DFT results

Formula	Symmetry	System	Functional	Result
HfZrSr$_{2}$O$_{6}$	P4mm	-	SevenNet-0 (machine-learned potential)	elastic constant C44 48.48 GPa; Poisson's ratio (Hill average) 0.295; longitudinal speed of sound in a polycrystal 6.273 km/s; transverse speed of sound in a polycrystal 3.380 km/s; elastic Debye temperature 460.1 K
Ga$_{6}$InSb$_{7}$	R3m	uniaxial strain ε = -2% along [11-20]	PBE	energy relative to the unstrained cell 2.749 meV/atom; uniaxial stress, positive in tension -1.416 GPa